Calculated properties

beta-Ga2O3 (space group C2/m), Co on Ga's site, on the Ga site with 6 O neighbours at a mean 2.00 Å, net spin 1 μB at charge +1 and 0 μB at charge 0 / HSE06 (remark: the spin is unsure) / (+/0) CTL above the VBM 0.95 eV / (+/0) CTL below the CBM 3.26 eV
HfO2 (space group Pca21), La on Hf's site, charge 0, spin 1/2, about C1 symmetry, nucleus: La with 8 O at 2.29 to 2.97 Å, part of the defect, 2.32 Å from the atom with the most spin / HSE06 (remark: a lower, rearranged state exists; the electron may be partly the host's own; the isotropic part lacks core polarization) / smallest-magnitude principal value of the ¹³⁹La hyperfine tensor 69.6 MHz / principal ¹³⁹La hyperfine coupling of second-largest magnitude 70.3 MHz / eigenvalue of the ¹³⁹La hyperfine interaction tensor with the largest absolute value 221 MHz
a Si vacancy near the interface of Al2O3 on Si(001), 8.6 Å into the Si from interface 2, the lower (001) face of Si against Al2O3, at a site bonded to 4 Si / HSE06 (remark: one site in one model; a nearby site is lower; a lower state of another sort isn't counted; not converged with the cell's size; this method missed its lab check) / effective electron correlation energy, U_eff, of the defect in charge state -2 0.44 eV
diamond cubic Si (space group Fd-3m), S on Si's site next to S on Si's site, net spin 1 μB at charge +1 and 0 μB at charge 0 / HSE06 (remark: depends on the cell's size) / (+/0) CTL above the VBM 1.03 eV / (+/0) CTL below the CBM 0.11 eV
amorphous InGaZnO4 with a surface OH density of 6.9 nm⁻², band of the Ga-O stretch of OH bonded to Ga (the higher in wavenumber of 2 such; one mode per cell) at the reacting site before the step O-H* + Si(OEt)4 → O-Si(OEt)3* + EtOH, simulation cell of 1.2 nm² / PBEsol (remark: not checked against measurements; one small patch, and a learned potential made the glass) / out-of-plane IR intensity per cell 23 km/mol
a-In–Ga–Zn–O with cation ratio In:Ga:Zn = 3:2:1, O atom (bonded to 1 Ga and 2 Zn; 3.36 Å from the defect) at an O vacancy (charge 0; the missing O was bonded to 1 In and 2 Ga; nearest metals In at 1.7 Å, Ga at 1.8 Å, Ga at 2.6 Å, Ga at 3.1 Å and In at 3.8 Å) / LAK on r2SCAN geometries (remark: such values missed their lab check; a learned potential made the glass) / oxygen-17 quadrupolar coupling C_Q -4.49 MHz
hydroxylated anatase TiO2 (001) facet with 4.7 singly coordinated OH groups per nm², surface O atom (bonded to Ti; accepting 2 H bonds from O; 0.2 Å below the adsorbate-free surface's top heavy atom) beside reacted 1,3-dimethylimidazol-2-ylidene (turned into C5H9N2 (with H from the slab, with no bond to the surface)), surface concentration Γ = 0.78 nm⁻² / HSE06 ΔSCF on r2SCAN+rVV10 geometries (remark: the real surface's full reconstruction is left out; other products may be lower) / binding energy Eb of the oxygen 1s level with respect to the vacuum level of the surface without adsorbates (calibrated to one measured line) 535.08 eV / O 1s BE shift from the substrate signal -0.67 eV
IrF6 adsorbed on Al/Ir-terminated IrAl(110) precovered with 6.8 CH3 per nm², 1.02 nm² cell / optB88-vdW//rev-vdW-DF2 (remark: the same calculation in rev-vdW-DF2 missed its lab check on clean surfaces; an adsorbed state may be short-lived) / Ead (negative = bound) -4.13 eV
Ta (space group Im-3m, cubic), Ar diffusing interstitially / r²SCAN (remark: not checked against measurements) / 3D migration energy barrier Em without zero-point correction 0.64 eV / ZPE-corrected migration barrier for 3D diffusion 0.63 eV
clean Ag(111), ordered monolayer of the sulfonic acid C12H26O3S (R-SO3H → RSO3* + ½ H2, R = dodecyl), surface density 4.63 molecules per nm², 1 in each cell / rev-vdW-DF2 (remark: this kind of calculation missed its lab check; such changes were mostly too negative) / work-function modification Δϕ due to the coating -1.12 eV
Be (space group P6_3/mmc, hexagonal), pure shear stress on the (0001) plane in the [2-1-10] direction / PBEsol / Cauchy shear stress at 1.4% shear strain 2.34 GPa / Cauchy shear stress at 3.5% shear strain 5.78 GPa / Cauchy shear stress at 7% shear strain 11.1 GPa / Cauchy shear stress at 10.5% shear strain 15.4 GPa / Cauchy shear stress at 14% shear strain 18.5 GPa / Cauchy shear stress at 15.8% shear strain 19.3 GPa
the gas-phase dissociative ionization e⁻ + SiF(OMe)3 → SiF(OMe)2 + OCH3⁺ (rearranged) + 2 e⁻ / CCSD(T)//ωB97X-D3(BJ) (remark: not checked against measurements) / thermodynamic threshold (T = 0 K) 12.58 eV
Al(iPr-amd)Cl2/NiAl(100) (Al-terminated), iPr-amd: N,N'-diisopropylacetamidinate / rev-vdW-DF2 (remark: this method missed its lab check) / Ead (negative = bound) -2.64 eV / formation energy with Al(s), CH4(g), NH3(g), HCl(g) and H2(g) as reference species 0.38 eV
α-Al2O3, pair made of the O self-interstitial and Y on the Al site, defect charge of 0 / r²SCAN / Bader atomic charge at a single O site (distance to defect centre: 1.2 Å) -0.78 e / Bader atomic charge at a single O site (distance to defect centre: 1.8 Å) -1.58 e / Bader atomic charge at a single O site (distance to defect centre: 2.0 Å) -1.61 e / Bader atomic charge at a single O site (distance to defect centre: 2.1 Å) -1.60 e / Bader atomic charge at a single O site (distance to defect centre: 2.2 Å) -0.96 e / Bader atomic charge at a single Al site (distance to defect centre: 2.3 Å) 2.49 e
initially bare GaAs(110), then modified (added Cl: 8.9 per nm²), recoil ejection of GaCl3 from the surface, kick along the outward normal to the group GaCl3 as a whole, which has 1 Ga-Cl bond to the surface and whose Ga lies 1.78 Å below the highest atom, 1.35 nm² cell at 0 K / r2SCAN molecular dynamics (remark: not checked against measurements) / estimated final outward KE of escaped GaCl3 following a recoil of 0.6829 eV 0.01 eV / estimated final outward KE of escaped GaCl3 following a recoil of 0.9486 eV 0.27 eV / estimated final outward KE of escaped GaCl3 following a recoil of 1.581 eV 0.88 eV
amorphous In-Ga-Zn oxide (In:Ga:Zn = 1:2:1), O atom (bonded to 1 In, 2 Ga and 1 Zn at 1.89 to 2.16 Å), defect-free, quenched sample 7 / r2SCAN with semicore states (remark: such values missed their lab check; a learned potential made the glass) / oxygen-17 quadrupolar coupling C_Q 2.33 MHz
tetragonal rutile SnO2, O vacancy, total spin moment of 0 μB in the +2 charge state and 1 μB in the +1 charge state / HSE06 (remark: from an extrapolated curve; such barriers missed their lab check, and real ones can be far lower) / classical barrier for electron capture at charge state +2 (configuration-coordinate diagram) 0.03 eV / Marcus electron-capture barrier, q = +2 0.04 eV / hole capture barrier from Marcus theory (initial charge state +1) 0.79 eV
amorphous ternary oxide containing indium and gallium in a mole ratio of 1 to 5, O atom (neighbours Ga at 1.87 Å (which has 5 O), Ga at 1.88 Å (4 O), Ga at 1.96 Å (4 O); 2.87 Å from the defect) at an O vacancy (charge +2; the missing O was bonded to 2 In and 2 Ga; nearest metals Ga at 2.0 Å, In at 2.4 Å, In at 3.0 Å, Ga at 3.1 Å and In at 3.3 Å), 1 eV smearing, energy calibration from the experimental ZnO peak position / LAK with a full core hole on r2SCAN geometries (remark: not checked against measurements; a learned potential made the glass; includes a lasting rearrangement of the glass) / O K-edge absorption intensity at the top of peak 1 of 4 (as a cross section) 0.85 Mb / X-ray absorption cross-section σ at the 2nd of 4 O K-edge peaks 0.88 Mb / O K-edge absorption cross section at the 3rd of 4 peaks 1.00 Mb / maximum cross-section of the 4th of 4 peaks in the O K-edge absorption spectrum 0.58 Mb
dissociation of adsorbed CH3CH(CH3)OH into adsorbed CH3CH(CH2)OH and H on C2H5-precovered Ru(0001) (4.9 C2H5 per nm²), A = 1.02 nm² / rev-vdW-DF2 (remark: the layer has a lower arrangement that the search missed; the search may have missed a lower arrangement of the layer) / r(C···H) of the scissile bond in the transition structure 1.53 Å / abs(ν_imag) at the TS, rigid slab 911 cm^-1 / net charge on the adsorbate at the saddle point (Bader partitioning) -0.17 e / zero-point energy correction to the forward activation energy -0.15 eV
the reaction MoOCl4* → MoOCl3* + Cl* on Si-terminated Mo3Si(110) precovered with 14.8 O per nm², 1.35 nm² cell / r2SCAN+rVV10//rev-vdW-DF2 (remark: the same calculation in rev-vdW-DF2 missed its lab check on clean surfaces' barriers; the layer has a lower arrangement that the search missed; the surface itself rearranges; the layer rearranges into a higher form than its reference, and a lower one may exist; it binds differently on the clean surface) / coverage-induced shift of the transition-state energy from its clean-surface value, both relative to the gas phase 3.02 eV
amorphous SiO2 with 4.1 OH per nm², band of the bend of OH bonded to Si (mixed with the motion of the slab's own bonds; the higher in wavenumber of 2 such; one mode per cell) at the reacting site before the step O-H* + SiH2I2 → O-SiH2I* + HI, 1.5 nm² cell / PBEsol (remark: not checked against measurements; one small patch, and a learned potential made the glass; less sure, as it couples to atoms that were held; rough, from few k-points) / infrared band strength per cell, summed over the two in-plane axes 280 km/mol
a C dangling bond (backed by three C, a C on a Si site of the top layer) with As in place of the C near the interface of SiO2 on the polar faces of 4H-SiC (model 4), 1.1 Å into the 4H-SiC from interface 1, the Si face, (0001), of 4H-SiC against SiO2 / r²SCAN (remark: one site in one model; not checked against measurements) / passivation reaction energy (negative if exothermic) exchanging atoms with grey As and graphite (Fermi level at mid-gap of 4H-SiC) -2.44 eV
Zr2Al2O7 (amorphous), one H2 molecule, at one cell's bottleneck, in a ring of 3 Al, 1 Zr and 4 O atoms, centred 1.64 Å from the nearest atom of the undisturbed glass, closest contact H to O 1.76 Å / r2SCAN+rVV10 (remark: not checked against measurements; a learned potential made the glass; for the intact gas, which may also react with the glass; a lower path may be missing) / gas permeation barrier, taken as the maximum insertion energy along the easiest path through the glass with respect to the free gas 2.24 eV / overall diffusion barrier along the optimal minimum-energy path (MEP) through the glass, referenced to the lowest-energy site 2.13 eV / ZPE correction to the activation energy of permeation 0.22 eV
hexagonal La2O3 (space group P-3m1), Mn on La's site, charge +2, spin 1, about C3v symmetry, nucleus: O with 1 Mn at 1.68 Å and 3 La at 2.72 to 2.85 Å, 1.68 Å from the atom with the most spin, mean of 3 alike / DD-PBE0 on HSE06 geometries / isotropic ¹⁷O hyperfine constant A_iso -3.62 MHz / A_dip(¹⁷O) (A∥ = A_iso + 2A_dip) -9.85 MHz / electric quadrupole interaction constant eQV_zz/h of O-17 -4.38 MHz / Voronoi spin population of the atom 0.040 electrons
gas-phase ion-pair formation e⁻ + NiH(dmamp) → Ni(dmamp)⁺ + H⁻ + e⁻, dmamp: 1-dimethylamino-2-methyl-2-propoxo / PBE0-D3(BJ)//ωB97X-D3(BJ) (remark: not checked against measurements) / thermodynamic threshold (T = 0 K) 8.42 eV
Al8Mo3 (space group C2/m, monoclinic), pair made of an Al vacancy and the O interstitial, vacant Al 4i site, closest neighbor Al (2.65 Å), cell angle β = 101° / RPBE (remark: not checked against measurements) / formation energy relative to the most stable O site in the extreme Al-rich limit, where a native defect has zero formation energy 2.93 eV / formation energy relative to the most stable O site in the extreme Mo-rich limit, where a native defect has zero formation energy 0.54 eV / formation energy relative to the most stable O site, at the midpoint of the chemical potential range 1.30 eV
monoclinic ZrO2 (space group P21/c), C on O's site next to Nb on Zr's site, charge -2, spin 1/2, on the O site with 4 Zr at a mean 2.21 Å, about C1 symmetry, nucleus: Nb with 1 C at 2.02 Å and 6 O at 2.10 to 2.33 Å, part of the defect and with the most spin / DD-PBE0 on HSE06 geometries (remark: not checked against measurements; the sign means little, as η is near 1) / ⁹³Nb NQCC 99.7 MHz
OH⁻-induced Si–Si cleavage of SiF3-SiH2OH in water (cluster model for Si), explicit solvation by 3 further H2O, 1 mol dm⁻³ etchant, by an associative mechanism / DLPNO-CCSD(T)/CBS//B3LYP-D4 plus ωB97M-V/SMD solvation (remark: this method missed its lab check) / relative free energy of the product complex (PC) at 25 °C, with the sum of the isolated reactants set to zero -195.4 kJ/mol
amorphous In-Ga-Zn oxide (In:Ga:Zn = 10:1:1), O atom (of those within 4 Å) whose 1s level changes most at an O vacancy holding one H (charge +1) / r2SCAN ΔSCF (remark: not checked against measurements; a learned potential made the glass; without the cell's charged background, about 0.2 eV higher per unit of positive charge; some sites aren't minima in HSE06) / ΔEB(O 1s) relative to the O average in the defect-free film (mean of 21 sites) 0.25 eV / Eb(O 1s, lowest of 21 sites) − Eb(O 1s, defect-free film mean) -0.46 eV / highest of 21 site-resolved oxygen 1s binding-energy shifts, with the oxygen mean in the defect-free film taken as zero 0.87 eV / O 1s core-level shift (CLS) averaged over the 7 sites with 3 In as bonded neighbours and referenced to the mean O binding energy in the defect-free film -0.01 eV / O 1s core-level shift (CLS) averaged over the 4 sites with 4 In as bonded neighbours and referenced to the mean O binding energy in the defect-free film 0.20 eV
gas-phase reaction Al(Me-amd)3 + H2O → Al(OH)(Me-amd)2 + HMe-amd, Me-amd: N,N'-dimethylacetamidinato / transition-state theory on ωB97M-V//PBE0-D3(BJ) (remark: not checked against measurements; the saddle lies below the separated products; the reactants first form a complex; the barrier from the reactants' complex may be much higher) / log10(k_obs/s⁻¹) under pseudo-first-order conditions, 100 Pa co-reactant, 200 °C 3.1 / log10(k_obs/s⁻¹) under pseudo-first-order conditions, 100 Pa co-reactant, 300 °C 2.8 / log10(k_obs/s⁻¹) under pseudo-first-order conditions, 100 Pa co-reactant, 400 °C 2.6
a-In–Ga–Zn–O with cation ratio In:Ga:Zn = 1:1:2, In atom (neighbours O at 2.10, 2.12, 2.23, 2.24 and 2.26 Å; nearest metal Ga at 3.11 Å; 1.98 Å from the defect) at an O vacancy with one H 3.6 Å away (charge 0; as H on metal; the missing O was bonded to 1 In, 1 Ga and 2 Zn; the metals nearest to the vacant site are In at 2.0 Å, In at 2.0 Å, Zn at 2.1 Å, Ga at 2.6 Å and Zn at 3.3 Å) / LAK on r2SCAN geometries (remark: a learned potential made the glass; it may ionize in a larger cell; this form is never the stable one in HSE06) / l = 0 component of the spin population in the atom's PAW augmentation sphere 0.047 electrons / p contribution to the atom's net spin in its projector augmented-wave (PAW) sphere 0.033 electrons / nd↑ − nd↓ in the atom's PAW sphere 0.009 electrons
β-Si3N4(0001) with 6.0 NH2 and 6.0 NH per nm², band of the rock of CH3 bonded to N (mixed with the antisymmetric deformation of CH3 bonded to N; the highest in wavenumber of 3 such; one mode per cell) at the reacting site after the step N-H* + Mo(NtBu)2(NMe2)2 → N-Mo(NtBu)2(NMe2)* + HNMe2, 1.5 nm² cell / rev-vdW-DF2 (remark: such values missed their lab check in r2SCAN+rVV10; the product may have lower forms) / harmonic wavenumber 1226 cm^-1